Task: estimate the HSE result for a carbon interstitial defect in aluminium nitride (charge +3, spin 1/2, about C3v symmetry, nucleus: Al with 4 N at 1.87 to 1.92 Å, 3.94 Å from the atom with the most spin, mean of 3 alike) (remark: this charge is never the stable one; a lower, rearranged state exists; the isotropic part lacks core polarization).
Answer: ²⁷Al isotropic hyperfine coupling constant 3.52 MHz and axial hyperfine coupling constant b of ²⁷Al with A∥ = a + 2b 0.28 MHz

Q: What does r2SCAN on HSE06 geometries give for fluorine substituting for oxygen in corundum (aluminum(III) oxide) (charge 0, spin 1/2, about C2 symmetry, nucleus: Al with 5 O at 1.82 to 2.02 Å, with the most spin, mean of 2 alike) (remark: this charge is never the stable one; the isotropic part lacks core polarization)?
A: The ²⁷Al isotropic hyperfine coupling constant is 580 MHz and the axial hyperfine coupling constant b of ²⁷Al with A∥ = a + 2b is 22.7 MHz.